First-principles data

Compound  Space group  Case  Theory  Remark  Result
Ti4CoO8  C2/m  -  hybrid DFT (HSE06)  -  density of states within about 0.4 eV of the Fermi level 0.097 states/eV per atom; spin polarisation near the Fermi level -97.82 %; largest spin moment on one atom 2.510 μB
Co5 Fe7 Mn1 Ni1  P4mm  -  N12  -  density of states within about 0.4 eV of the Fermi level 1.153 states/eV per atom; spin polarisation near the Fermi level -48.97 %; largest spin moment on one atom 2.632 μB
SrPdAl2  P21/m  -  hybrid DFT (HSE06)  -  density of states within about 0.4 eV of the Fermi level 0.390 states/eV per atom
Hf3 Pd4 Si4  Immm  on the lattice of Nb3Pd4Si4  hybrid DFT (HSE06)  doubtful: the average over energy may be far from the value at the Fermi level itself, and can even change the other way  density of states within about 0.4 eV of the Fermi level 0.231 states/eV per atom
V3Se4Te2  P3m1  spins alternating (11-20) planes  rev-vdW-DF2  -  density of states within about 0.4 eV of the Fermi level 0.886 states/eV per atom; largest spin moment on one atom 0.030 μB
Hf1 Te8 Ti2 Zr1  P2/m  -2.25% uniaxial strain along [100]  GAM  -  density of states within about 0.4 eV of the Fermi level 0.461 states/eV per atom
In1 Sb3 Te4 Y8  R3̄m  -  DFT-PBEsol  -  density of states within about 0.4 eV of the Fermi level 0.361 states/eV per atom
Ti3Co5Al4  Pmm2  +3% biaxial strain in the (010) plane  DFT-PBEsol  -  density of states within about 0.4 eV of the Fermi level 0.729 states/eV per atom; spin polarisation near the Fermi level -6.75 %; largest spin moment on one atom 0.397 μB; energy relative to the unstrained cell 17.22 meV/atom; mean in-plane stress, positive in tension 6.471 GPa
Fe8 Mn1 Pd1 Pt2  Amm2  +6.75% shear strain between [001] and [010]  DFT-PBEsol  not the ground state; doubtful: the cells may differ in a second way, such as a distortion that only some of them made, so their differences needn't come from the stated change  density of states within about 0.4 eV of the Fermi level 1.181 states/eV per atom
Fe3 Mo1 Ta4  I4/mmm  -  GAM  -  density of states within about 0.4 eV of the Fermi level 0.816 states/eV per atom; spin polarisation near the Fermi level 25.81 %; largest spin moment on one atom 1.800 μB
Mo3 Re1 Sn4 W4  Amm2  -1.5% biaxial strain in the (100) plane  DFT (r2SCAN)  -  density of states within about 0.4 eV of the Fermi level 0.393 states/eV per atom; energy relative to the unstrained cell 9.524 meV/atom; mean in-plane stress, positive in tension -5.728 GPa
TiMo3S4Se4  P3m1  -  optB88-vdW  -  density of states within about 0.4 eV of the Fermi level 0.152 states/eV per atom
Bi1 In4 Sb3 Sn4  P3m1  -  DFT (r2SCAN)  -  density of states within about 0.4 eV of the Fermi level 0.382 states/eV per atom
AlGa3Sn4S4  Pm  -  hybrid DFT (HSE06)  -  density of states within about 0.4 eV of the Fermi level 0.245 states/eV per atom
Nb2WSi3C6  P3m1  -  DFT-PBEsol  -  density of states within about 0.4 eV of the Fermi level 0.385 states/eV per atom
Mn4FeRu3Ni4Ga4  P-43m  +1.5% uniaxial strain along [111], other dimensions held  hybrid DFT (HSE06)  -  density of states within about 0.4 eV of the Fermi level 0.336 states/eV per atom; spin polarisation near the Fermi level 9.30 %; largest spin moment on one atom 3.986 μB
SrCa5Pt3Li3  Cm  -  r2SCAN+SOC  doubtful: the average over energy may be far from the value at the Fermi level itself, and can even change the other way  density of states within about 0.4 eV of the Fermi level 0.521 states/eV per atom
Mn3NbZn8  P3m1  -  DFT-PBEsol  -  density of states within about 0.4 eV of the Fermi level 0.543 states/eV per atom; spin polarisation near the Fermi level -46.15 %; largest spin moment on one atom 3.514 μB
B4 Co1 Cr6 Fe1  Amm2  +1.6% biaxial strain in the (001) plane, other dimensions held  N12  -  density of states within about 0.4 eV of the Fermi level 0.850 states/eV per atom
Cr1 Mg1 Ru2 Zn1  Pmmn  +2.25% biaxial strain in the (100) plane, other dimensions held  DFT (r2SCAN)  -  density of states within about 0.4 eV of the Fermi level 0.695 states/eV per atom; mean in-plane stress, positive in tension 5.799 GPa
Pb1 Pd6 Sb1  C2/m  P4/mmm order  DFT-PBEsol  -  density of states within about 0.4 eV of the Fermi level 0.436 states/eV per atom
Sc2VNiO6  P21/c  -  DFT-PBEsol  doubtful  density of states within about 0.4 eV of the Fermi level 0.322 states/eV per atom; spin polarisation near the Fermi level -86.96 %
Fe2 Ir1 Zn1  Cmmm  spins up-up-down  DFT-PBEsol  -  density of states within about 0.4 eV of the Fermi level 1.034 states/eV per atom; spin polarisation near the Fermi level -5.47 %; largest spin moment on one atom 2.308 μB; energy relative to the parallel start 62.26 meV per Fe atom
holmium monoselenide  I4/mmm  -  DFT (LDA)  -  density of states within about 0.4 eV of the Fermi level 4.817 states/eV per atom; largest spin moment on one atom 3.403 μB